Computed values

HSE06 hybrid DFT run on ordered Cd0.6Zn0.4S0.2Te0.8 (Cm, no. 8), (010) plane strained biaxially by -2.4% finished: calculated VBM–CBM gap = 1.71 eV
r2SCAN meta-GGA run on Al3B2As5 (Imm2, no. 44), (100) plane strained biaxially by -1.5% finished: calculated VBM–CBM gap = 0.94 eV
B3LYP+SOC run on ordered Zr0.5Ti0.5Br4 (P2, no. 3), fixed HfZrBr8 cell finished: calculated VBM–CBM gap = 3.35 eV
PBE0 run on In5AlP6 (R3) finished: calculated VBM–CBM gap = 2.48 eV
optB88-vdW run on Sr4ZrPb3O12 (P-1), +1.6% biaxial strain in the (010) plane finished: calculated VBM–CBM gap = 1.30 eV
HSE06 hybrid DFT run on hcp Ba (P63/mmc) finished: calculated VBM–CBM gap = 0.00 eV [experiment: Ba (bcc, Im-3m): band gap 0 eV (a metal, no gap)]
r2SCAN meta-GGA run on Cd4Zn3S5Te2 (R3m), +0.5% biaxial strain in the (0001) plane (remark: doubtful: the gap is so narrow that the bands may be crossed or inverted) finished: calculated VBM–CBM gap = 0.10 eV
HSE06 hybrid DFT run on ordered Cd0.5Mg0.5Se0.25Te0.75 (P3m1, no. 156) finished: calculated VBM–CBM gap = 2.03 eV